1. Pd3S8 (space group R-3), Se substitutional on S (4-fold site), 1 in 24: LDA (remark: doubtful: it includes the strain energy of another functional's geometry) substitution energy 0.66 eV
2. Cd3ZnSe2Te2 (space group Pmm2), In substituting for Cd (site 1 of 3), 1 in 12: r2SCAN+SOC (remark: doubtful: it includes the strain energy of another functional's geometry) substitution energy 0.99 eV
3. WFeCo2 (space group P4/mmm), Ti substitutional on W, 1 in 8: GGA-PBEsol substitution energy -0.85 eV
4. CdHgSe2 (space group I-42d), As substitutional on Se, 1 in 16: GGA-PBEsol substitution energy 1.49 eV
5. SrCaAl4O8 (space group Imm2), N substitutional on O (site 1 of 3), 1 in 24: optPBE-vdW (remark: doubtful: it includes the strain energy of another functional's geometry) substitution energy 5.50 eV
6. Mo3SnS4Se4 (space group P3m1), As substitutional on S (site 2 of 4), 1 in 12: SG4 (remark: doubtful: it includes the strain energy of another functional's geometry) substitution energy 1.50 eV
7. La3Pt4Zn4 (space group C2/m), Ga substitutional on Zn, 1 in 12: HSE substitution energy -0.47 eV
8. Pd3Ag7 (space group P-1), Zn substituting for Ag (site 3 of 4), 1 in 21: GGA-PBEsol substitution energy -0.69 eV